Calculated properties

Formula & Space group & System & Theory & Remark & Result \\
\hline
anatase titanium(IV) oxide & I4_1/amd & Ti-site vanadium, charge -1, spin 1, about C2v symmetry, nucleus: O with 2 Ti at 1.88 to 1.89 Å and 1 V at 2.07 Å, 2.07 Å from the atom with the most spin & r2SCAN on HSE06 geometries & - & ¹⁷O quadrupolar coupling constant CQ 1.46 MHz; spin-up minus spin-down electron count in the atom's Voronoi cell 0.011 electrons \\
gas-phase reaction PtF6 → PtF5 + F & - & - & CCSD(T)//PBE0-D3(BJ) & not checked against measurements; spin-orbit coupling is treated only roughly; the program warned about an electronic state & BDE_298 183.8 kJ/mol \\
thermal ALD of CuAl2 on Al/Cu-terminated θ-CuAl2(101) from [CuI]3, then Al(CH3CH(CH2)CH3)3 & - & doses: 10 Pa for 2 s then 100 Pa for 10 s, with 5 s purges & a mean-field microkinetic model on r2SCAN+rVV10//rev-vdW-DF2 (worse than guessing on published processes) & this model missed its lab check; growth may be false or begin too cold, as the functionals may put it too far downhill; growth from the precursor alone may be false; saturation is unsure, as dense layers rebuild the surface; unlimited, CVD-like growth from an endless supply of gas, off the film's composition; the co-reactant alone keeps depositing its own metal & net Al deposition per ALD cycle at 300 °C 86000 atoms/nm²; net Cu deposition per ALD cycle at 300 °C 140000 atoms/nm²; net Al deposition per ALD cycle at 400 °C 1.4e+06 atoms/nm²; net Cu deposition per ALD cycle at 400 °C 240000 atoms/nm² \\
Si3N4 on the polar faces of GaN & - & N atom (bonded to 4 Ga at 1.94 to 2.08 Å; 3.1 Å from the defect's centre; 6.0 Å into the GaN from the interface at the N face (000-1) of GaN) at an N vacancy (charge -1; 6.0 Å into the GaN from the interface at the N face (000-1) of GaN) in a stack & PBEsol ΔSCF on HSE06 geometries & atoms' shifts narrowly missed their lab check; one small model of the interface & ΔEB(N 1s) relative to the same atom in the defect-free system -0.43 eV; N 1s chemical shift due to initial-state effects, relative to the same atom in the defect-free system -0.25 eV; final-state component of the N 1s CLS vs. the same atom in the defect-free cell -0.18 eV \\
heavily Cl-doped γ-InSe (R3m), [Cl] = 1.1×10²¹ cm⁻³ (6.25% of Se sites) & - & layered bulk, periodic neutral impurities, site with 3 In neighbors in the layer's upper half (z), cell held at the host r2SCAN+rVV10 lattice, SOC neglected & HSE06 on r2SCAN+rVV10 geometries & not checked against measurements & Fermi energy measured from the bottom of the conduction band for rigid filling of the undoped host bands with as many electrons 0.893 eV; g(EF) of the undoped host in the rigid-band model at equal electron concentration 7.6e+21 per eV per cm³ \\
vapor-phase conversion of In(CH3)3 and CF3 into In(CH2)(CH3)2 and CHF3 by an abstraction mechanism & - & - & ωB97X-D3(BJ) & - & Hirshfeld charge of In in the first product 0.58 e; r_C–H (new bond in product 2) 1.10 Å; Mayer bond order (MBO) of the newly formed C–H bond in the second product 0.99; Hirshfeld atomic charge of C in the second reaction product 0.21 e \\
clean Ge(001)-2×1 & - & band of the twist of BH2 bonded to two Ge (one mode per cell) at the reacting site after the step BH3(g) → BH2* + H* (at the two atoms of one dimer (bare Ge and bare Ge)), 2.6 nm² cell & r2SCAN+rVV10 & not checked against measurements; other bonds also changed, which the equation doesn't show; the product may have lower forms & infrared intensity per cell for polarization perpendicular to the surface 0.0 km/mol \\
gaseous Ti(OEt)2 & - & name: diethoxotitanium & G0W0@ωB97X-D3(BJ)//ωB97X-D3(BJ) & not checked against measurements & electron binding energy of occupied level 13, numbered downward from the highest with degenerate levels taken together 19.9 eV; electron binding energy of occupied level 14, numbered downward from the highest with degenerate levels taken together 20.1 eV; electron binding energy of occupied level 15, numbered downward from the highest with degenerate levels taken together 23.7 eV; electron binding energy of occupied level 16, numbered downward from the highest with degenerate levels taken together 29.7 eV \\
GaInTe3 quintuple layer of α-In2Se3 type (Te-In-Te-Ga-Te from the top) & - & polar form = fourfold metal below, uniform switching path, fixed lattice constants & PBEsol in Quantum ESPRESSO on VASP's geometries & not checked against measurements; just the reversed form's energy, as that has little or no well; the gap closes away from the polar form, so it's sensitive to the k-mesh & polarization reversal barrier out of the polar state 292.65 meV per 5-atom cell \\
gaseous NbCl4(OiPr)⁺ & - & doublet, cation of: tetrachloro(isopropoxo)niobium & ωB97X-D3(BJ) & the ion is at best metastable & ZPE correction 2.839 eV \\
SiO2 on Si0.75Ge0.25(110) with the in-plane lattice parameter of the Si0.75Ge0.25 fixed to that of Si & - & Si dangling bond (backed by three Si, a centre of the Pb family) near the interface, 0.9 Å into the Si0.75Ge0.25 from interface 1, total charge +1, reaction: Si-H → bare Si + H in a nearby bond & r2SCAN + harmonic transition-state theory & one path at one site in one model; only H's modes are counted; no tunnelling; the same calculation in HSE06 missed its lab check & hydrogen-to-deuterium isotope effect on the backward reaction rate at 125 °C 1.9; hydrogen-to-deuterium isotope effect on the backward reaction rate at 400 °C 1.6 \\
SiGe (F-43m) with O on 3.12% of the Ge sites (7.3×10²⁰ cm⁻³) & - & ordered alloy, periodic array of neutral dopants, at the undoped r2SCAN lattice, site symmetry mm2, no spin-orbit coupling & TASK on r2SCAN geometries & not checked against measurements & calculated mean in-gap impurity-band position ⟨EIB⟩ − E_VBM 0.62 eV; calculated E_min − E_VBM for the impurity band in the gap 0.40 eV; calculated energy above the VBM of the top of the impurity band in the bandgap 0.91 eV; occupied fraction of the impurity-derived gap states 0.0 %; dopant (O) contribution to the in-gap defect band 2 %; proportion of the impurity-induced gap states on the oxygen atom's nearest neighbours 43 % \\